Computed values

CaPt4Sn12 (Im-3), (110) surface by DFT-r2SCAN → specific surface energy 0.8 J m⁻²
orthorhombic HfTaWSb(010) slab (Cmcm) by r2SCAN+rVV10 → specific surface energy 1.2 J m⁻²
orthorhombic Na4GaAlTa2O10(101) slab (Pmc21) by DFT-r2SCAN → specific surface energy 1.3 J m⁻²
trigonal TiNb2(21-30) slab (P-3m1) by r2SCAN+rVV10 → specific surface energy 2.5 J m⁻²